CsAu$_{3}$O$_{2}$ (No. 164) (on the lattice of CsAg3O2) was studied in GGA-PBEsol, where its calculated smallest direct gap equals 1.392 eV.
PbCdS$_{2}$ (No. 156) was studied in HSE06@PBE, where its calculated smallest direct gap equals 2.507 eV.
Within PBE+D3(BJ), MoSeTe (P63mc) is found to have a calculated smallest direct gap of 1.291 eV.
ordered SnSe$_{0.5}$Te$_{0.5}$ (No. 38) was studied in TPSS (remark: doubtful), where its calculated smallest direct gap equals 0.538 eV.
Si2N2O (Cmc21) (+1% biaxial strain in the (001) plane) was studied in PBE0@PBE, where its calculated smallest direct gap equals 7.002 eV.
Within GGA-PBEsol, ordered Ba$_{0.5}$Sr$_{0.5}$ZrO$_{3}$ (No. 123) is found to have a calculated smallest direct gap of 3.452 eV.
Within GGA-PBEsol, InBAlAs₃ (Cm) is found to have a calculated smallest direct gap of 0.447 eV.
Within HSE06@PBE, Ga$_{2}$AlP$_{2}$As (No. 156) (+1% uniaxial strain along [1-100]) is found to have a calculated smallest direct gap of 2.245 eV.
ordered Mg$_{0.25}$Cd$_{0.5}$Zn$_{0.25}$S (No. 8) was studied in TPSS, where its calculated smallest direct gap equals 1.845 eV.
Within HSE06@PBE, ordered In$_{0.5}$GaAl$_{0.5}$O$_{3}$ (No. 8) (+1% biaxial strain in the (001) plane) is found to have a calculated smallest direct gap of 4.066 eV.
Within HSE06@PBE, cubic Sr$_{2}$ZnMoO$_{6}$ is found to have a calculated smallest direct gap of 4.088 eV.
SnGe2N4 (R3m) (+1.6% biaxial strain in the (0001) plane) was studied in DFT-LDA, where its calculated smallest direct gap equals 0.616 eV.